Formula & Space group & Functional & Theoretical band gap [eV] \\
\hline
orthorhombic WO₂ & No. 60 & HSE & 0.0 \\